At the ωB97M-V//r2SCAN+rVV10 level, the reaction O-H* + MoO2Cl2 → O-MoO2Cl* + HCl at a full inhibitor layer of (diethylamino)trimethylsilane (bound by SiMe3(NEt2) + H* → SiC3H9* + C4H11N; 2.7 per nm²), less one molecule per cell, on amorphous Al2O3 surface with an OH density of 7.2 nm⁻² (surface cell area 1.11 nm²) (remark: not checked against measurements; one patch of a glass that a learned potential made; the slab has a lower form) shows a ΔETS (vs. separated reactants) of 0.04 eV, a barrier height measured from the adsorbed state of 1.30 eV, an E(adsorbed products) − E(separated reactants) of -0.67 eV and a ΔE_rxn (separated reactants → separated products) of -0.31 eV. At the r2SCAN+rVV10 level, the reaction [C2H2N3]* + Ru(tmm)(CO)3 → [C2H2N3]Ru(tmm)(CO)2* + CO (Ru(tmm)(CO)3 = tricarbonyl(trimethylenemethane)ruthenium) at a full inhibitor layer of 1,2,4-triazole (bound by triazole + OH* → C2H2N3* + H2O; 3.4 per nm²) on amorphous SiO2 surface with an OH density of 4.1 nm⁻² (surface cell area 1.45 nm²) (remark: not checked against measurements; an unconfirmed saddle; one patch of a glass that a learned potential made; the slab has a lower form) shows a ΔETS (vs. separated reactants) of 1.26 eV and a barrier height measured from the adsorbed state of 1.86 eV. According to PBE0-D3(BJ) on r2SCAN+rVV10 geometries, the reaction P-O + HF → P-F + H-O of one molecule with one P-O bond in phosphosilicate glass with one P to eight Si (modelled as Si32P4O74) (at one 1.55 Å bond picked as typical, with the attacked P bonded to 4 O, and the leaving O to 1 P and 1 Si at an angle of 147° to the bond) (remark: barely checked against measurements; the glass is a bond-switching model; other bonds change too; probably about 0.2 eV too low, to judge by coupled cluster on molecules; the highest of 3 saddles; the H passes by way of another atom; a higher saddle may lie on the way) has an E(TS) − E(free molecule) − E(empty glass) of 1.03 eV and a reaction barrier measured from the molecule's most stable state beside the bond of 1.50 eV. According to optB88-vdW//r2SCAN+rVV10, the reaction O-H* + MoO2Cl2 → O-MoO2Cl* + HCl at a full inhibitor layer of (dimethylamino)trimethylsilane (bound by SiMe3(NMe2) + H* → SiC3H9* + C2H7N; 2.0 per nm²), less one molecule per cell, on OH/NH-covered β-Si3N4(0001), with 6.0 OH nm⁻² and 6.0 NH nm⁻² (surface cell area 1.50 nm²) (remark: not checked against measurements; the slab has a lower form) has a ΔETS (vs. separated reactants) of -0.07 eV, a barrier height measured from the adsorbed state of 0.70 eV, an E(adsorbed products) − E(separated reactants) of -0.42 eV and a ΔE_rxn (separated reactants → separated products) of -0.17 eV. According to optB88-vdW//r2SCAN+rVV10, the reaction HfCp(NMe2)3 → C11H22HfN3* + H* (by C-H scission; HfCp(NMe2)3 = (cyclopentadienyl)tris(dimethylamido)hafnium) at a full inhibitor layer of 1-hexyne (bound by BuCCH → C6H9* + ½ H2; 6.1 per nm²) on clean copper (111) surface (surface cell area 1.48 nm²) (remark: not checked against measurements; a surface atom is drawn up, over an unknown barrier; from a constrained structure, not a true saddle) has a ΔETS (vs. separated reactants) of 4.07 eV, a barrier height measured from the adsorbed state of 4.73 eV and a transition-state energy difference between the inhibited and uninhibited surfaces (inhibited − uninhibited, each at its best site) of 4.60 eV. According to RPBE//r2SCAN+rVV10, the reaction O-H* + Hf(NMe2)4 → O-Hf(NMe2)3* + HNMe2 (first ligand exchange) on amorphous InGaZnO4 surface with an OH density of 6.9 nm⁻² (1.16 nm² supercell) (remark: r2SCAN+rVV10 missed its lab check on barriers; a barrierless path may exist; a higher saddle may lie on the way; a lower path may exist; one patch of a glass that a learned potential made) has a relative energy of the transition state (zero = separated reactants) of 0.70 eV, an Eb,rev referenced to the adsorbed products of 0.88 eV and a maximum uphill energy along the full pathway through desorption, from any state to any later one of 1.48 eV. At the optB88-vdW//r2SCAN+rVV10 level, the reaction MoO2Cl2 → MoO2Cl* + Cl* at a full inhibitor layer of ethanol (bound by EtOH → C2H5O* + H*; 5.1 per nm²) on bare C54-TiSi2(001) (1.57 nm² cell) (remark: not checked against measurements; from a constrained structure, not a true saddle; the slab has a lower form; the top may be a constrained point on the way into the layer) shows a ΔETS (vs. separated reactants) of -0.32 eV. According to rev-vdW-DF2 on r2SCAN+rVV10 geometries, the reaction Si-C + NH3 → Si-NH2 + H-C of one molecule with one Si-C bond in amorphous SiC:H with a hydrogen content of 42 at.% (simulation cell Si40C44H60) (attack at Si in 4-fold C coordination, breaking a typical 1.88 Å bond to C, which has 2 H and 2 Si nearest neighbors and bond angles of 107°, 108° and 111° with that bond) (remark: barely checked against measurements; the glass is a bond-switching model; probably about 0.2 eV too low, to judge by coupled cluster on molecules) has an E(TS) − E(free molecule) − E(empty glass) of 3.42 eV and a reaction barrier measured from the molecule's most stable state beside the bond of 3.73 eV. At the rev-vdW-DF2//r2SCAN+rVV10 level, the reaction Ti(NMe2)4 → Ti(NMe2)3* + NMe2* (Ti(NMe2)4 = tetrakis(dimethylamido)titanium) at a full inhibitor layer of butanethiol (bound by BuSH → C4H9S* + ½ H2; 5.7 per nm²), less one molecule per cell, on clean ruthenium (0001) surface (surface cell area 1.57 nm²) (remark: not checked against measurements; from a constrained structure, not a true saddle) shows a ΔETS (vs. separated reactants) of 4.82 eV, a barrier height measured from the adsorbed state of 5.38 eV and a transition-state energy difference between the inhibited and uninhibited surfaces (inhibited − uninhibited, each at its best site) of 7.13 eV. According to r2SCAN+rVV10, the reaction O-H* + Ru(EtCp)2 → O-Ru(EtCp)* + EtCpH (Ru(EtCp)2 = bis(ethylcyclopentadienyl)ruthenium) at a full inhibitor layer of butanal (bound by butanal + H* → C4H9O*; 3.0 per nm²), less one molecule per cell, on hydroxylated monoclinic ZrO2(-111), with 4.5 bridging OH per nm² (1.33 nm² cell) (remark: not checked against measurements; an unconfirmed saddle) has a ΔETS (vs. separated reactants) of 1.35 eV, a barrier height measured from the adsorbed state of 2.49 eV and a transition-state energy difference between the inhibited and uninhibited surfaces (inhibited − uninhibited, each at its best site) of 0.56 eV. At the r2SCAN+rVV10 level, the reaction [C5H13O2Si]* + Mo(CO)6 → [C5H13O2Si]Mo(CO)5* + CO at a full inhibitor layer of trimethoxy(propyl)silane (bound by Si(nPr)(OMe)3 → SiC5H13O2* + CH2O* + ½ H2; 2.0 per nm²) on clean tungsten (110) surface (surface cell area 1.48 nm²) (remark: not checked against measurements; an unconfirmed saddle) shows a ΔETS (vs. separated reactants) of 1.09 eV and a barrier height measured from the adsorbed state of 1.72 eV. According to HSE06-D3(BJ)//r2SCAN+rVV10, the reaction O-H* + RuO4 → O-RuO3(OH)* on OH-terminated 4H-SiC(0001) (one OH per surface Si atom) (surface cell area 0.98 nm²) (remark: r2SCAN+rVV10 missed its lab check on barriers; a higher saddle may lie on the way; on the hexagonally stacked one of this polytype's two terraces; the path was followed in a higher electronic state) has a ΔETS (vs. separated reactants) of 1.28 eV. At the optB88-vdW//r2SCAN+rVV10 level, the reaction [C6H13S]* + Ru(tmm)(CO)3 → [C6H13S]Ru(tmm)(CO)2* + CO (Ru(tmm)(CO)3 = tricarbonyl(trimethylenemethane)ruthenium) at a full inhibitor layer of hexanethiol (bound by HexSH → C6H13S* + ½ H2; 5.6 per nm²) on clean TiN(100) surface (surface cell area 1.78 nm²) (remark: not checked against measurements; from a constrained structure, not a true saddle) shows a ΔETS (vs. separated reactants) of 6.47 eV. At the optB88-vdW//r2SCAN+rVV10 level, the reaction Hf(NEtMe)4 → HfC12H32N4(H)* (in which the surface's O-H bond parts, with what it took from the surface in brackets; Hf(NEtMe)4 = tetrakis(ethylmethylamido)hafnium) at a full inhibitor layer of trimethoxy(propyl)silane (bound by Si(nPr)(OMe)3 + H* → SiC5H13O2* + CH4O; 2.5 per nm²), less one molecule per cell, on amorphous HfO2 with 6.7 OH per nm² (1.19 nm² cell) (remark: not checked against measurements; one patch of a glass that a learned potential made) shows a ΔETS (vs. separated reactants) of -0.85 eV, a transition-state energy difference between the inhibited and uninhibited surfaces (inhibited − uninhibited, each at its best site) of 0.89 eV and an E(adsorbed products) − E(separated reactants) of -1.12 eV. According to r2SCAN+rVV10, the reaction Ru(tmm)(CO)3 → Ru(tmm)(CO)3* (between the inhibitors; Ru(tmm)(CO)3 = tricarbonyl(trimethylenemethane)ruthenium) at a full inhibitor layer of ethanol (bound by EtOH → C2H5O* + ½ H2; 5.9 per nm²), less one molecule per cell, on clean molybdenum (110) surface (surface cell area 1.54 nm²) (remark: not checked against measurements; a lower path may exist; the inhibitors move aside, over an unknown barrier; the reference layer relaxed to a lower form; the top may be a constrained point on the way into the layer) has a ΔETS (vs. separated reactants) of 0.99 eV and a barrier height measured from the adsorbed state of 1.35 eV. According to r2SCAN on r2SCAN+rVV10 geometries, the reaction Si-CH3 + HCl → Si-Cl + CH4 of one molecule with one Si-CH3 bond in amorphous carbon-doped silicon oxide (SiCOH) with a methyl/Si molar ratio of one third (represented by Si30C10O55H30) (averaged over 3 representative bonds) (remark: barely checked against measurements; the glass is a bond-switching model; probably about 0.2 eV too low, to judge by coupled cluster on molecules) has an E(TS) − E(free molecule) − E(empty glass) of 1.96 eV and a reaction barrier measured from the molecule's most stable state beside the bond of 1.98 eV. According to ωB97M-V//r2SCAN+rVV10, the reaction [C2H3O2]* + TiCl4 → Cl* + [C2H3O2]TiCl3* at a full inhibitor layer of acetic acid (bound by AcOH + OH* → C2H3O2* + H2O; 4.1 per nm²), less one molecule per cell, on amorphous TiO2 surface with an OH density of 4.1 nm⁻² (surface cell area 1.46 nm²) (remark: not checked against measurements; one patch of a glass that a learned potential made) has a ΔETS (vs. separated reactants) of 0.35 eV, a barrier height measured from the adsorbed state of 1.18 eV and an E(adsorbed products) − E(separated reactants) of -0.70 eV. According to rev-vdW-DF2//r2SCAN+rVV10, the reaction O-H* + MoO2Cl2 → O-MoO2Cl* + HCl at a full inhibitor layer of aniline (bound by aniline + OH* → C6H6N* + H2O; 2.7 per nm²), less one molecule per cell, on model native oxide of Mo: a-MoO3, 4.1 OH nm⁻² (surface cell area 1.46 nm²) (remark: not checked against measurements; from a constrained structure, not a true saddle; one patch of a glass that a learned potential made) has a ΔETS (vs. separated reactants) of -0.02 eV and a transition-state energy difference between the inhibited and uninhibited surfaces (inhibited − uninhibited, each at its best site) of -0.18 eV. At the PBE0-D3(BJ) on r2SCAN+rVV10 geometries level, the reaction Si-O + NH3 → Si-NH2 + H-O of one molecule with one Si-O bond in porous OSG (SiCOH) with CH3/Si = 2/3 (Si27C18O45H54 cell) (at a typical Si–O–Si linkage of 141°, breaking bond 1.62 Å, target Si bonded to 3 O and 1 C, leaving O to 2 Si) (remark: barely checked against measurements; the glass is a bond-switching model; probably about 0.2 eV too low, to judge by coupled cluster on molecules) shows an E(TS) − E(free molecule) − E(empty glass) of 1.62 eV and a reaction barrier measured from the molecule's most stable state beside the bond of 1.91 eV. At the r2SCAN on r2SCAN+rVV10 geometries level, the reaction Si-O + HF → Si-F + H-O of one molecule with one Si-O bond in Si2N2O in the amorphous state (averaged over 3 representative bonds) (remark: barely checked against measurements; a learned potential made the glass; probably about 0.2 eV too low, to judge by coupled cluster on molecules; at some sites the attacked bond doesn't fully break; at some sites a higher saddle may lie on the way) shows an E(TS) − E(free molecule) − E(empty glass) of 1.73 eV and a reaction barrier measured from the molecule's most stable state beside the bond of 1.72 eV. According to optB88-vdW//r2SCAN+rVV10, the reaction HfCl4 → HfCl3* + Cl* at a full inhibitor layer of acetylacetone (enol) (bound by Hacac → C5H7O2* + ½ H2; 2.4 per nm²), less one molecule per cell, on clean platinum (111) surface (surface cell area 1.67 nm²) (remark: not checked against measurements; from a constrained structure, not a true saddle) has a ΔETS (vs. separated reactants) of -1.49 eV, a barrier height measured from the adsorbed state of 0.28 eV and a transition-state energy difference between the inhibited and uninhibited surfaces (inhibited − uninhibited, each at its best site) of -0.27 eV. According to ωB97M-V//r2SCAN+rVV10, the reaction [C6H5N]H* + Ru(EtCp)2 → [C6H5N]Ru(EtCp)* + EtCpH (Ru(EtCp)2 = bis(ethylcyclopentadienyl)ruthenium) at a full inhibitor layer of aniline (bound by aniline + OH* → C6H6N* + H2O; 3.9 per nm²), less one molecule per cell, on amorphous Ta2O5 with 4.7 OH per nm² (1.27 nm² cell) (remark: not checked against measurements; one patch of a glass that a learned potential made; the slab has a lower form) has a ΔETS (vs. separated reactants) of 2.21 eV, an E(adsorbed products) − E(separated reactants) of 1.25 eV and a ΔE_rxn (separated reactants → separated products) of 2.35 eV.